DFT results

Crystal; Symmetry; Case; Theory; Remark; Specific surface energy [J/m2]
CoPTe; P2₁3, No. 198; (001) facet, 5.8 Å film; PET-OMat-S (machine-learned potential); -; 0.7
PtCu₅Zn₆; Immm, No. 71; (001) facet, 11.5 Å film; MACE-MPA-0 (machine-learned potential); -; 1.2
SrV₂O₆; C2/m, No. 12; (010) facet, 3.6 Å film; HSE06; doubtful: it includes the strain energy of another functional's geometry; 0.5
ScNbCo2Sb2; Pmn21; (110) surface, 11.3 Å film; HSE06; -; 2.1